r2SCAN run on Ti3Mn2N (R32), (10-11) face finished: surface energy = 2.34 J m-2
r2SCAN run on NiPd2Zn (I4/mmm) finished: net magnetic moment μ = 0.27 μ_B/atom